Computed values

| crystal | method | remark | result |
|---|---|---|---|
| Ta(110) [Im3̄m]/AlInN₂(100) [Pmc2₁] [wurtzite (11-20)] interface, lattice match 2 | r²SCAN+rVV10 | this method failed a lab check: work of separation | work of separation per unit area 3.39 J/m2 |
| HfZrO₄(001) [P1̄] [baddeleyite (001)] deposited on Cs₂SnCl₆(100) [Fm3̄m] | r²SCAN+rVV10 with HSE06 band edges | - | valence band lineup (HfZrO₄ measured from Cs₂SnCl₆) 0.0497 eV; conduction band lineup (HfZrO₄ measured from Cs₂SnCl₆) 1.50 eV |